First-principles data

HISS run on AlNiRuNb (space group F-43m), (110) surface, 8.6 Å thin film finished: DOS within ~0.2 eV of E_F = 0.415 states/eV per atom
GGA-PBEsol run on Sc2PBi (space group P63/mmc) finished: DOS within ~0.2 eV of E_F = 0.660 states/eV per atom, VRH shear modulus G = 23.58 GPa, modulus of elasticity (Hill average) = 64.56 GPa, elastic modulus C11 = 90.78 GPa, elastic modulus C12 = 75.61 GPa, elastic modulus C13 = 71.10 GPa
optB88-vdW run on SnCu3, film, in (001) orientation,, thickness ≈ 10 Å, In substituted for the outermost Sn finished: DOS within ~0.2 eV of E_F = 0.319 states/eV per atom
GGA-PBEsol run on MnNb5 (space group P4/mmm) finished: DOS within ~0.2 eV of E_F = 0.936 states/eV per atom, VRH shear modulus G = 47.99 GPa, modulus of elasticity (Hill average) = 133.1 GPa, elastic modulus C11 = 291.5 GPa, elastic modulus C12 = 164.0 GPa, elastic modulus C13 = 141.8 GPa
GGA-PBEsol run on CuAg (space group R-3m), (11-20) surface, 8.3 Å thin film (remark: doubtful) finished: DOS within ~0.2 eV of E_F = 0.322 states/eV per atom
HSE run on Bi4Y5Se (space group I4/m), (100) surface, 4.8 Å thin film finished: DOS within ~0.2 eV of E_F = 0.458 states/eV per atom
r²SCAN+rVV10 run on Cu3NiSr2Si2 (space group P3m1), (11-20) surface, 10.2 Å thin film finished: DOS within ~0.2 eV of E_F = 0.447 states/eV per atom
r²SCAN+D3(BJ) run on RhAl3 (space group P63/mmc) finished: DOS within ~0.2 eV of E_F = 0.168 states/eV per atom
GGA-PBEsol run on V5Pd (space group C2/m) finished: DOS within ~0.2 eV of E_F = 0.915 states/eV per atom
r²SCAN+D3(BJ)-ATM run on Zr3As2 (space group Pnma), (100) surface, 10.5 Å thin film finished: DOS within ~0.2 eV of E_F = 0.806 states/eV per atom
GGA-PBEsol run on ZnCrTi2 (space group P4/mmm), (110) surface, 10.8 Å thin film finished: DOS within ~0.2 eV of E_F = 1.254 states/eV per atom
mBEEF run on Al2Ta2Hf, film, in (100) orientation,, ≈11-Å-thick layer with the outermost Al substituted by Mg, indices in the ordered crystal's lattice basis finished: DOS within ~0.2 eV of E_F = 1.045 states/eV per atom